Computed values

[TM] monoclinic RbCrSnSe4 (Pm, no. 6): theoretical gap between filled and empty levels = 0.048 eV
[DFT-HSE06] Ge2Bi2Se5, Br atom occupying a Se lattice site (next to 3 Bi) in a sheet, 5% Br doping: theoretical gap between filled and empty levels = 0.000 eV